Calculated properties

With optB88-vdW//rev-vdW-DF2, we obtain for O₃(a) → O₂(a) + O(a) on Rh(211) precovered with 1.7 hexafluoroacetylacetonato ligands/nm² (1.78 nm² cell, hfac: hexafluoroacetylacetonate) (remark: the same calculation in rev-vdW-DF2 missed its lab check on clean surfaces' barriers; it may split as it lands; the layer has a lower arrangement that the search missed; the search may have missed a lower arrangement of the layer) a forward barrier E_a,fwd, referenced to the adsorbed reactant of 0.00 eV.
Calculations on the reaction AlH2(EtCp)* → AlH(EtCp)* + H* on Al/Co-terminated CoAl(110) with rev-vdW-DF2 (remark: this method missed its lab check; an adsorbate's ring lies on the surface, and has nearly left its metal) yield a forward barrier E_a,fwd, referenced to the adsorbed reactant of 0.05 eV.
Calculations on dissociation of adsorbed SiH₃Cl into SiH₂Cl* and H* on Ni-terminated δ-Ni₂Si(100) (lattice parameters b < a < c) bearing 13.4 Si atoms per nm² (in-plane cell area 1.05 nm²) with rev-vdW-DF2 (remark: this method missed its lab check on clean surfaces' barriers; the surface itself rearranges) yield a forward barrier E_a,fwd, referenced to the adsorbed reactant of 0.55 eV, a reverse reaction barrier with respect to separately adsorbed products of 1.87 eV and an E_TS relative to the gas-phase reactant of 0.17 eV.
Calculations on the elementary step SiHCl₃* → SiHCl₂* + Cl* on CoSi(100) (Co/Si termination) precovered with 1.9 ethylcyclopentadienyl (EtCp) per nm² (in-plane cell area 1.56 nm²) with optB88-vdW//rev-vdW-DF2 (remark: the same calculation in rev-vdW-DF2 missed its lab check on clean surfaces' barriers; it may split as it lands; DFT didn't follow the whole path) yield a forward barrier E_a,fwd, referenced to the adsorbed reactant of 0.26 eV.
With optB88-vdW//rev-vdW-DF2, we obtain for SiFI₂(a) → SiI₂(a) + F(a) on Ti₅Si₃(0001)-Si/Ti (remark: the same calculation in rev-vdW-DF2 missed its lab check; the program warned about an electronic state; the saddle has no imaginary mode on a rigid slab; the barrier may be too low, as DFT didn't follow the whole path) a forward barrier E_a,fwd, referenced to the adsorbed reactant of 0.65 eV.
Calculations on Al(C₂H₅)Cl(a) → Al(C₂H₅)(a) + Cl(a) on RuAl(110)-Al/Ru with r²SCAN+rVV10//rev-vdW-DF2 (remark: the same calculation in rev-vdW-DF2 missed its lab check; the slab's lower magnetic state isn't used) yield a forward barrier E_a,fwd, referenced to the adsorbed reactant of 0.14 eV.
With rev-vdW-DF2, we obtain for MoO₂Cl₂(ads) → MoOCl₂(ads) + O(ads) on Mo(321) at a CO precoverage of 7.2 nm⁻² (in-plane cell area 1.11 nm²) (remark: this method missed its lab check on clean surfaces' barriers; the layer rearranges into a higher form than its reference, and a lower one may exist; it may split as it lands) a forward barrier E_a,fwd, referenced to the adsorbed reactant of 0.47 eV.
With r²SCAN+rVV10//rev-vdW-DF2, we obtain for the reaction HCOOH* → HCOO* + H* on Ru(0001) precovered with 4.9 C2H5 per nm² (1.02 nm² cell) (remark: the same calculation in rev-vdW-DF2 missed its lab check on clean surfaces' barriers; the layer has a lower arrangement that the search missed; the search may have missed a lower arrangement of the layer) a forward barrier E_a,fwd, referenced to the adsorbed reactant of 0.25 eV, a reverse reaction barrier with respect to separately adsorbed products of 1.73 eV and an E_TS(covered) − E_TS(clean), both relative to the gas phase of 0.07 eV.
Calculations on the reaction Ti(N(CH3)2)4* → Ti(N(CH3)2)3* + N(CH3)2* on Si-terminated C54-TiSi2(111) precovered with 3.9 N(CH3)2 per nm² (in-plane cell area 1.82 nm²) with RPBE//rev-vdW-DF2 (remark: the search may have missed a lower arrangement of the layer; the reactant is unbound in this method, so this means little) yield a forward barrier E_a,fwd, referenced to the adsorbed reactant of 3.32 eV.
Calculations on the reaction W(CH3)* → W* + CH3* on Si-terminated tetragonal WSi2(112) precovered with 14.5 Si per nm² (in-plane cell area 1.24 nm²) with r²SCAN+rVV10//rev-vdW-DF2 (remark: the same calculation in rev-vdW-DF2 missed its lab check on clean surfaces' barriers; the surface itself rearranges; the search may have missed a lower arrangement of the layer) yield a forward barrier E_a,fwd, referenced to the adsorbed reactant of 0.73 eV.
Calculations on the reaction HfCp2Cl2* → HfCp2Cl* + Cl* on Si-terminated HfSi(210) (axes b < c < a) with optB88-vdW//rev-vdW-DF2 (remark: the same calculation in rev-vdW-DF2 missed its lab check; the top lies below the separated reactants or products) yield a forward barrier E_a,fwd, referenced to the adsorbed reactant of 0.09 eV and an E_TS relative to the gas-phase reactant of -1.98 eV.
Calculations on the reaction HCOOH* → COOH* + H* on Ir(100) with rev-vdW-DF2 (remark: this method missed its lab check) yield a forward barrier E_a,fwd, referenced to the adsorbed reactant of 0.38 eV and an E_TS relative to the gas-phase reactant of -0.47 eV.